1. Ag2AsPSe2 (space group #31), 2 + 2 superlattice: DFT-HSE06 calculated energy gap 0.0 eV
2. Fe4Pt6CoNi (space group P4/mmm), 1 + 1 superlattice: DFT-HSE06 calculated energy gap 0.0 eV
3. KTaO3 (space group Pm-3m): RS-DDH calculated energy gap 3.7 eV; vs experiment: band gap = 3.5 eV (perovskite)
4. TlAlPSb (space group #25): DFT-HSE06 calculated energy gap 0.3 eV
5. ordered InSe0.5S0.5, 2D form, two layers, parallel, S over In: HSE06@PBE calculated energy gap 1.9 eV
6. ZrPdGa (space group #194): DFT-HSE06 calculated energy gap 0.0 eV
7. TaCo2 (space group #227): MS-B86bl calculated energy gap 0.0 eV
8. LaNb2Si2C (space group #123): PBEsol+DMFT calculated energy gap 0.0 eV
9. GeIBr (space group P3m1), 1 + 1 superlattice: r2SCAN50 calculated energy gap 5.0 eV
10. Ti3GeN (space group #63): DFT-HSE06 calculated energy gap 0.0 eV
11. LiNbO3-type ZnSnO3 (space group R3c): mBJ calculated energy gap 2.8 eV; vs experiment: band gap = 3.4 eV
12. NbMoN2 (space group #194): DFT-HSE06 calculated energy gap 0.0 eV
13. Si4N4SO (space group #8): evGW0@r2SCAN calculated energy gap 6.8 eV
14. Sc2ZrO (space group #194): DFT-PBEsol calculated energy gap 0.0 eV
15. Cs2Cd2PBi (space group #99): DFT-HSE06 calculated energy gap 0.3 eV
16. LaMn2 (space group #227): DFT-PBEsol (remark: not the ground state) calculated energy gap 0.0 eV